Calculated properties

1. tetragonal SrCa2LaIr (No. 123): r2SCAN lattice constant a 5.795 Å, lattice constant c 5.521 Å